DFT results

InZn<sub>2</sub>AgTe<sub>4</sub> (space group I-42m), at 300 K | r²SCAN+rVV10 | κ<sub>L</sub> ∥ a (within one 100 nm grain) 2.0 W/(m·K) | lattice thermal conductivity κ<sub>L</sub> of an individual 100 nm crystallite along the b axis 2.0 W/(m·K) | κ<sub>L</sub> ∥ c (within one 100 nm grain) 1.6 W/(m·K)
GaK<sub>3</sub>Cs<sub>6</sub>Sb<sub>4</sub> (space group P6<sub>3</sub>/mmc), at 300 K | r²SCAN+rVV10 | κ<sub>L</sub> ∥ a (within one 100 nm grain) 0.45 W/(m·K) | lattice thermal conductivity κ<sub>L</sub> of an individual 100 nm crystallite along the b axis 0.45 W/(m·K) | κ<sub>L</sub> ∥ c (within one 100 nm grain) 0.36 W/(m·K)
Nd<sub>2</sub>O<sub>4</sub> (space group C2/m), at 300 K | r2SCAN | κ<sub>L</sub> ∥ a (within one 100 nm grain) 8.0 W/(m·K) | lattice thermal conductivity κ<sub>L</sub> of an individual 100 nm crystallite along the b axis 7.6 W/(m·K) | κ<sub>L</sub> ∥ c (within one 100 nm grain) 5.3 W/(m·K)
tetragonal niobium oxyphosphate, at 600 K | r2SCAN | κ<sub>L</sub> ∥ a (within one 100 nm grain) 4.3 W/(m·K) | lattice thermal conductivity κ<sub>L</sub> of an individual 100 nm crystallite along the b axis 4.3 W/(m·K) | κ<sub>L</sub> ∥ c (within one 100 nm grain) 3.1 W/(m·K)
Cu2GeSe3 (space group Cc), at 300 K | r2SCAN | κ<sub>L</sub> ∥ a (within one 100 nm grain) 2.2 W/(m·K) | lattice thermal conductivity κ<sub>L</sub> of an individual 100 nm crystallite along the b axis 2.0 W/(m·K) | κ<sub>L</sub> ∥ c (within one 100 nm grain) 2.1 W/(m·K)
CdSbP (space group C2), at 600 K | r²SCAN+rVV10 | κ<sub>L</sub> ∥ a (within one 100 nm grain) 1.2 W/(m·K) | lattice thermal conductivity κ<sub>L</sub> of an individual 100 nm crystallite along the b axis 0.68 W/(m·K) | κ<sub>L</sub> ∥ c (within one 100 nm grain) 0.93 W/(m·K)
LiCaUF8 (space group I-4), at 300 K | r²SCAN+U | κ<sub>L</sub> ∥ a (within one 100 nm grain) 1.5 W/(m·K) | lattice thermal conductivity κ<sub>L</sub> of an individual 100 nm crystallite along the b axis 1.5 W/(m·K) | κ<sub>L</sub> ∥ c (within one 100 nm grain) 1.4 W/(m·K)
VFeAsO<sub>6</sub> (space group P4<sub>2</sub>nm), at 300 K | r²SCAN+U | κ<sub>L</sub> ∥ a (within one 100 nm grain) 8.4 W/(m·K) | lattice thermal conductivity κ<sub>L</sub> of an individual 100 nm crystallite along the b axis 8.4 W/(m·K) | κ<sub>L</sub> ∥ c (within one 100 nm grain) 8.6 W/(m·K)
LaPdSbO6 (space group P312), at 300 K | r2SCAN | κ<sub>L</sub> ∥ a (within one 100 nm grain) 6.7 W/(m·K) | lattice thermal conductivity κ<sub>L</sub> of an individual 100 nm crystallite along the b axis 6.7 W/(m·K) | κ<sub>L</sub> ∥ c (within one 100 nm grain) 4.9 W/(m·K)
Au<sub>7</sub>P<sub>10</sub>I (space group P-31m), at 600 K | r2SCAN | κ<sub>L</sub> ∥ a (within one 100 nm grain) 0.98 W/(m·K) | lattice thermal conductivity κ<sub>L</sub> of an individual 100 nm crystallite along the b axis 0.98 W/(m·K) | κ<sub>L</sub> ∥ c (within one 100 nm grain) 1.7 W/(m·K)
CrSc<sub>2</sub>TeO<sub>8</sub> (space group Cmmm), at 300 K | r2SCAN | κ<sub>L</sub> ∥ a (within one 100 nm grain) 11 W/(m·K) | lattice thermal conductivity κ<sub>L</sub> of an individual 100 nm crystallite along the b axis 8.4 W/(m·K) | κ<sub>L</sub> ∥ c (within one 100 nm grain) 14 W/(m·K)
SrAl<sub>4</sub>O<sub>7</sub> (strontium dialuminate) (space group Pmn2<sub>1</sub>), at 300 K | r2SCAN | κ<sub>L</sub> ∥ a (within one 100 nm grain) 1.2 W/(m·K) | lattice thermal conductivity κ<sub>L</sub> of an individual 100 nm crystallite along the b axis 2.1 W/(m·K) | κ<sub>L</sub> ∥ c (within one 100 nm grain) 2.5 W/(m·K)